Calculated properties

## monoclinic HfO<sub>2</sub> [P2<sub>1</sub>/c], Lu substituting for Hf paired with Ti substituting for Hf, charge +1, spin 1, about C1 symmetry, nucleus: O with 3 Hf at 2.03 to 2.16 Å, 4.04 Å from the atom with the most spin
HSE results
net p spin on the atom (in its PAW sphere): 0.064 electrons

## theta-Al<sub>2</sub>O<sub>3</sub>, F substituting for O paired with Ga substituting for Al, charge 0, spin 1/2, on the Al site with 4 O at a mean 1.77 Å and the O site with 3 Al at a mean 1.83 Å, about Cs symmetry, nucleus: O with 3 Al at 1.76 to 1.88 Å, 3.19 Å from the atom with the most spin, mean of 2 alike
HSE results
remark: this charge is never the stable one
net p spin on the atom (in its PAW sphere): 0.009 electrons

## wurtzite GaN [P6<sub>3</sub>mc], P substituting for N paired with the N self-interstitial, charge 0, spin 1/2, about Cs symmetry, nucleus: N with 1 P at 1.61 Å and 3 Ga at 1.89 to 2.18 Å, part of the defect, 1.61 Å from the atom with the most spin
HSE results
net p spin on the atom (in its PAW sphere): 0.108 electrons

## wurtzite AlN, Ga substituting for Al paired with Mg substituting for Al, charge 0, spin 1/2, about Cs symmetry, nucleus: N with 2 Al at 1.90 Å, 1 Ga at 1.96 Å and 1 Mg at 2.24 Å, with the most spin
HSE results
net p spin on the atom (in its PAW sphere): 0.437 electrons

## cubic Y<sub>2</sub>O<sub>3</sub>, Ge substituting for Y paired with a H interstitial, charge +1, spin 1/2, on the Y site with 6 O at a mean 2.28 Å, about C1 symmetry, nucleus: O with 1 Ge at 1.85 Å and 3 Y at 2.33 to 2.54 Å, 1.85 Å from the atom with the most spin
HSE results
remark: this charge is never the stable one
net p spin on the atom (in its PAW sphere): 0.099 electrons

## monoclinic ZrO2 [P21/c], C on O's site next to Si on Zr's site, charge -1, spin 1/2, on the O site with 4 Zr at a mean 2.21 Å, about C1 symmetry, nucleus: O with 3 Zr at 2.07 to 2.13 Å, 2.58 Å from the atom with the most spin
HSE results
remark: this charge is never the stable one
net p spin on the atom (in its PAW sphere): 0.056 electrons

## A-type La<sub>2</sub>O<sub>3</sub>, Sc substituting for La, charge +1, spin 1/2, about Cs symmetry, nucleus: O with 1 Sc at 2.01 Å and 3 La at 2.45 to 2.62 Å, 3.01 Å from the atom with the most spin, mean of 2 alike
HSE results
net p spin on the atom (in its PAW sphere): 0.040 electrons